Computed values

| Compound | Space group | System | Functional | Remark | Result |
|---|---|---|---|---|---|
| NbMoGe2 | P3m1 | - | PBEsol | - | lowest optical-branch frequency at the BZ center (negative for an imaginary mode) 83.93 cm^-1; basal-plane ρ_e-ph at 300 K 39.62 micro-ohm cm; phonon-limited electrical resistivity ρ_c at 300 K 44.41 micro-ohm cm; electron-phonon coupling constant λ 0.558; mean free path l_e of conduction electrons at 300 K 4.894 nm |
| PbGe | Pmm2 | - | PBEsol | - | computed energy band gap 0.00 eV |
| ZrCuGaSn | P-1 | - | LDA (VWN) | - | electronic DOS in a window of about ±0.4 eV centered on the Fermi energy 0.363 states/eV per atom |
| Al5P4As | I-4m2 | at 4 GPa | r²SCAN | - | a 3.846 angstrom; cell length c 27.15 angstrom; ρ 2.759 g/cm^3; average nearest-neighbor distance 2.349 angstrom; shortest Al nearest-neighbour distance 2.343 angstrom; longest Al–X distance (X = first-shell neighbor) 2.399 angstrom |
| Cd2HgZnTe4 | P3m1 | - | PET-OMAD-S (machine-learned potential) | without LO-TO splitting | ω_max(Γ) 179 cm^-1 |
| Sb4SSeTe4 | Pm | - | PET-OMAD-S+D3(BJ) (machine-learned potential) | - | formation energy per atom -0.16 eV per atom |
| Ca3BeN2O | P4/mmm | - | PBEsol | - | Debye temperature (elastic) 567.7 K |
| chalcopyrite copper aluminum ditelluride | - | at 1 GPa | PBEsol | - | V/N 26.4 Å³/atom |